* RhCu in I4_1/amd: r²SCAN lattice constant a 3.703 Å, unit-cell edge length c 7.427 Å, density 10.85 g/cc, average nearest-neighbor distance 2.619 Å, shortest interatomic distance 2.619 Å
* TiNb2Mn3 in P4/mmm, (110) surface, 6.4 Å film: mBEEF (remark: doubtful) electron work function 4.48 eV
* MgIrNiGa in F-43m: MACE-MPA-0 (machine-learned potential) formation enthalpy -0.40 eV/atom
* ordered Sn0.25Ge0.625Si0.125 in Pm: r²SCAN lattice constant a 6.837 Å, unit cell dimension b 4.133 Å, unit-cell edge length c 7.164 Å
* In3Ga5P2As6 in Cm, Se incorporated on the As sublattice (Se_{As}) (site 2 of 6), site fraction 1/18: PBEsol theoretical E_gap (HOMO-LUMO) 0.000 eV
* Zr2AuAl2 in P4/mbm, (1 0 0) facet, slab thickness = 9.8 Å: r²SCAN surface energy γ 1.90 J m⁻²
* SrMn2C2 in I4/mmm, (100) surface, 3.5 Å film: optPBE-vdW total magnetic moment per atom 0.45 μ_B/atom
* CaRhN in P4/mmm, Cl incorporated on the N sublattice (Cl_{N}), site fraction 1/8: MS0 (remark: doubtful: it includes the strain energy of another functional's geometry) ΔE_sub 0.99 eV
* InGa2As2Sb in I-4m2, Mg substituting for Ga, 1 in 10: r²SCAN+D3(BJ) (remark: doubtful) ΔE_sub 0.08 eV
* Be2Zn2Te3S in Cm: BEEF-vdW formation enthalpy -0.42 eV/atom
* Co3Zn in P-6m2, neutral Co vacancy (V_{Co}) (next to 9 Co and 3 Zn), 36-atom host supercell: r²SCAN D(E) averaged from about 0.4 eV below to about 0.4 eV above EF 0.735 states/eV per atom, spin polarization P close to the Fermi level -61.63 %, net spin magnetisation per cell 45.94 Bohr magnetons, highest spin moment of any atom 1.964 Bohr magnetons
* W5Al2C3 in R-3m, Re incorporated on the W sublattice (Re_{W}) (site 3 of 3), site fraction 1/20: r²SCAN ⟨d⟩ from the doped site to its 3 NNs 2.124 Å
* Fr2AgF6 in Fm-3m, Zn incorporated on the Ag sublattice (Zn_{Ag}), site fraction 1/4: PBEsol (remark: doubtful: a missing or small moment may come from starting with too little spin, or none) D(E) averaged from about 0.4 eV below to about 0.4 eV above EF 0.602 states/eV per atom
* Cs4TlCl5 in I4, neutral Tl interstitial, 40-atom cell, from the pure elements: r²SCAN+D4 formation energy E_f 1.54 eV
* HfNbNiSi2 in C2/m: OFR2 (remark: doubtful: it includes the strain energy of another functional's geometry) formation enthalpy -0.79 eV/atom
* MoMn2Al in P4/mmm: r²SCAN (remark: doubtful) formation enthalpy -0.10 eV/atom